Simulation summary

Formula	Space group	Case	Method	Remark	Result
BaSrTiMnSe6	P3m1	-	TM	doubtful: it includes the strain energy of another functional's geometry	ΔEf -1.34 eV/atom
rhombohedral Se2V	R3m, No. 160	ultrathin sheet, 3 layers	HISS	doubtful	CBM depth below vacuum 5.64 eV